hydroxylated m-ZrO2(001) (7.5 bridging OH nm⁻²), reaction O-H* + O-Zr(C5H5)(NMe2)2* → (O)2Zr(C5H5)(NMe2)* + HNMe2 (later ligand exchange; following O-H* + ZrCp(NMe2)3 → O-Zr(C5H5)(NMe2)2* + HNMe2; the grafted Zr is bonded to two O and one OH of the surface), in-plane supercell area of 1.07 nm²
functional: r2SCAN+rVV10
shift in the cell's dipole toward the vacuum after the step and purge of any gaseous product, referenced to the pre-step surface: 0.01 e Å

reaction HCHO* → HCO* + H* on Ru(0001) precovered with 1.3 DMPD per nm², 1.59 nm² cell, dmpd: 2,4-dimethylpentadienyl
functional: optB88-vdW//rev-vdW-DF2
remark: the same calculation in rev-vdW-DF2 missed its lab check on clean surfaces' barriers
E_a from the adsorbed reactant: 0.42 eV

hexagonal ZrB2 (zirconium diboride) (#191), Sb(Zr) center, chemical potentials bounded by the elemental phases or spontaneous vacancy formation, competing compounds not considered
functional: r2SCAN meta-GGA
remark: not checked against measurements; may not be converged with the cell's size
dissolution energy of Sb from bulk Sb (Zr-rich): 7.83 eV
dissolution energy of Sb from bulk Sb (B-rich): 4.63 eV

amorphous In-Ga oxide (In:Ga = 1:5), Ga atom (with a share of the trapped electrons; neighbours O at 1.86, 1.88 and 1.91 Å; nearest metal Ga at 2.38 Å; 1.92 Å from the defect) at an O vacancy holding one H (charge -1; as H on metal; the missing O was bonded to 3 Ga; nearest metals Ga at 1.4 Å, Ga at 1.9 Å, Ga at 2.0 Å, Ga at 3.2 Å and Ga at 3.5 Å)
functional: LAK ΔSCF on r2SCAN geometries
remark: not checked against measurements; a learned potential made the glass; metals trap two of the electrons, and in HSE06 such forms are almost never as stable as charge +1; without the cell's charged background, about 0.2 eV higher per unit of positive charge
Ga 2p core-level shift (CLS) from the mean Ga binding energy in the pristine film: -0.91 eV

the gas-phase reaction Al(CH3)Cl2 → AlCl + CH3Cl
functional: transition-state theory on ωB97M-V//PBE0-D3(BJ) with Lindemann falloff
remark: this method missed its lab check on main-group rates; the program warned about an electronic state
log10 k (s⁻¹) at 300 °C in 100 Pa N2: -26.1

rock-salt PbSe (Fm-3m), interstitial Pt
functional: r2SCAN+rVV10 with HSE06 band edges
remark: a lower state may be missing; this method missed its lab check
only stable charge state q: 0.00 e

α-cristobalite SiO2(101) slab bearing 4.9 single silanols (≡Si-OH) per square nanometer of surface, band of the Si-O stretch of O bonded to Hf and Si (mixed with the Hf-O stretch of O bonded to Hf and Si; one mode per cell) at the reacting site after the step O-HfBr3* + H2O → O-HfBr2(OH)* + HBr (earlier: HfBr4 binds at O-H and loses Br as HBr), in-plane cell area of 1.6 nm²
functional: r2SCAN+rVV10
remark: not checked against measurements; the product may have lower forms
IR intensity per cell from the dynamic dipole normal to the surface: 510 km/mol

cubic W (tungsten) (#229), Cr replacing W at a ⟨100⟩ dislocation of edge character, b = ⟨100⟩, line direction ⟨011⟩, slip plane (011), defect spacing of 8.9 Å along the line
functional: DFT (PBEsol)
d_NN(Cr) in the bulk: 2.70 Å
Lowdin charge of Cr, bulk: 0.35 e